First-principles data

Ni11GaGe6O24 (P-3m1) by r2SCAN → density 6.07 g/cc, formation energy with respect to competing phases 39 meV atom⁻¹, cohesive energy (E_coh) 4.96 eV/atom, density of states at the Fermi level 0.14 per eV per atom
rock-salt AgCl (Fm-3m) by r2SCAN+rVV10 → density 5.72 g/cc, formation energy with respect to competing phases -49 meV atom⁻¹, cohesive energy (E_coh) 2.91 eV/atom [expt.: density = 5.56 g/cm³ (single crystal, 293 K), cohesive energy = 533.3 kJ/mol (298 K)]
Cs2SmReN4 (Pc) by r2SCAN → density 5.94 g/cc, formation energy with respect to competing phases 20 meV atom⁻¹
Cs2RbFeF6 (Fm-3m) by r2SCAN+U → density 4.40 g/cc, formation energy with respect to competing phases -27 meV atom⁻¹
antiferroelectric Pb2MgWO6 by r2SCAN → density 9.14 g/cc, formation energy with respect to competing phases -4 meV atom⁻¹, cohesive energy (E_coh) 5.34 eV/atom [expt.: Pb2MgWO6 (C2221): density = 9190 kg/m³]
Zn4TeS3 (I-42m) by r2SCAN+rVV10 → density 4.73 g/cc, formation energy with respect to competing phases 40 meV atom⁻¹, cohesive energy (E_coh) 3.13 eV/atom
CdIn (Pm-3m) by PBEsol → density 7.88 g/cc, density of states at the Fermi level 0.44 per eV per atom
IrSbTe (P213) by r2SCAN+D4 → density 11.06 g/cc [expt.: density = 11.2 g/cm³ (pyrite type, 298 K, ordered, X-ray density)]
Ta4GeTe (P4/nmm) by r2SCAN+rVV10 → density 13.00 g/cc, formation energy with respect to competing phases 289 meV atom⁻¹, cohesive energy (E_coh) 6.65 eV/atom, density of states at the Fermi level 0.59 per eV per atom
Mo4C15O3N4Cl8 (Amm2) by r2SCAN+rVV10 → density 3.34 g/cc, formation energy with respect to competing phases 127 meV atom⁻¹, cohesive energy (E_coh) 5.77 eV/atom, density of states at the Fermi level 0.28 per eV per atom
LaGaO (Cmcm) by r2SCAN → density 5.78 g/cc, formation energy with respect to competing phases 79 meV atom⁻¹, cohesive energy (E_coh) 5.47 eV/atom, density of states at the Fermi level 0.23 per eV per atom
Cs4CdGa12Sb6P4 (Cm) by r2SCAN → density 5.59 g/cc, formation energy with respect to competing phases 54 meV atom⁻¹, cohesive energy (E_coh) 2.84 eV/atom
Mg3BiN (P63/mmc) by r2SCAN → density 5.21 g/cc, cohesive energy (E_coh) 2.96 eV/atom, density of states at the Fermi level 0.159 per eV per atom
TlLaSn3Se5 (R3m) by r2SCAN → density 6.07 g/cc, formation energy with respect to competing phases 45 meV atom⁻¹, cohesive energy (E_coh) 3.73 eV/atom
Sr3In4Ga2As6 (P63mc) by r2SCAN → density 5.34 g/cc, formation energy with respect to competing phases 18 meV atom⁻¹, cohesive energy (E_coh) 3.31 eV/atom
Nd2Mn2O7 (Fd-3m) by r2SCAN+U → density 6.44 g/cc, formation energy with respect to competing phases 22 meV atom⁻¹